Calculated properties

HgMnO8Se2 [#12] was studied in r2SCAN+U, where its formation energy from the elements equals -1.0 eV/atom.
Within DFT-r2SCAN, ScZr2Al [I4/mmm] is found to have a spectral width of the indefinite-permittivity range of 0.00 eV and a ⟨ε2^inter⟩ (800–2500 nm) of 37.
Within r2SCAN+rVV10, As2La4SeSn [#10] is found to have a selenium 4p band centre (filled states only, Fermi level at zero) of -3.57 eV.
Within DFT-r2SCAN, AgO6PtPu [#163] is found to have an electron effective mass m* of 8.70 m_e.